Calculated properties

We ran PBEsol on the LuZr(010) surface (Cm) (thickness t = 4.9 Å) and found that its surface formation energy is 1.5 J/m².
When the B1 SrS(001) surface (thickness t = 14.8 Å) is calculated with PBEsol (remark: doubtful: it includes the strain energy of another functional's geometry), the surface formation energy is 0.4 J/m².
We ran PBE on the CaMnSi(100) surface (P4/nmm) (thickness t = 3.9 Å) and found that its surface formation energy is 1.2 J/m².
We ran MACE-MPA-0 (machine-learned potential) on the Ti₂NbN₃(001) surface (Immm) (thickness t = 18.3 Å) and found that its surface formation energy is 2.3 J/m².
When the Sc₂CO(101̄0) surface (R3̄m) (thickness t = 3.7 Å) is calculated with r²SCAN, the surface formation energy is 2.4 J/m².
When the WMo(010) surface (Cmmm) (thickness t = 4.5 Å) is calculated with PBE, the surface formation energy is 2.9 J/m².
When the SrCu₂Sb₂(100) surface (P4/nmm) (thickness t = 11.5 Å) is calculated with PBE+D3(BJ) (remark: doubtful: it includes the strain energy of another functional's geometry), the surface formation energy is 0.9 J/m².
When the MnCo₃(111) surface (Pm3̄m) (thickness t = 3.9 Å) is calculated with vdW-DF-C09 (remark: doubtful), the surface formation energy is 3.3 J/m².